Computed values

[optB88-vdW//rev-vdW-DF2] Hf(NH2)Br(ads) → Hf(NH2)(ads) + Br(ads) on HfN(100) with mixed Hf/N termination (remark: this method puts whole depositions too far uphill; the program warned about an electronic state): reaction energy (each species adsorbed separately) = 0.93 eV